Calculations on La2SnSe in Cmcm with r2SCAN+rVV10 yield a N(E_F) with SOC of 0.59 per eV per atom.